DFT results

crystal  symmetry  theory  remark  energy of formation [eV per atom]
Sr2SeH2  P-3m1  r2SCAN+D4  -  -1.33
TiWMoSi6  Fmm2, No. 42  r2SCAN meta-GGA  -  -0.39
CuZn2Al  Pmm2, No. 25  OFR2  -  -0.04
K2GaAlO4  I-4  DFT (PBEsol)  -  -2.24
MgAgSeSO6  Cm, No. 8  r2SCAN+D3(BJ)  -  -1.27
MgRhPdZn  F-43m, No. 216  rSCAN  -  -0.61
LiInTe2  R-3m, No. 166  PET-MAD-S 1.6 (machine-learned potential)  -  -0.69
SrMg6Al2  P4/mmm, No. 123  vdW-DF-cx  -  -0.10
Pb5SnTe6  C2/m, No. 12  HSE06 hybrid DFT  -  -0.44
AgCuGa2S2Te2  C2, No. 5  SevenNet-l3i5 (machine-learned potential)  -  -0.37
VRh2Ag  Ama2, No. 40  HSE06 hybrid DFT  -  -0.09
CuSnBi  F-43m, No. 216  HSE06 hybrid DFT  -  0.09
TaV3  Fm-3m  DFT (PBEsol)  -  0.05
YCuZnAl  R3m, No. 160  DFT-LDA  -  -0.36
Zr2C  P-31m, No. 162  HSE06 hybrid DFT  doubtful: it includes the strain energy of another functional's geometry  -0.63
TlIn4I4Br  Immm, No. 71  PET-MAD-S 1.6 (machine-learned potential)  -  -0.71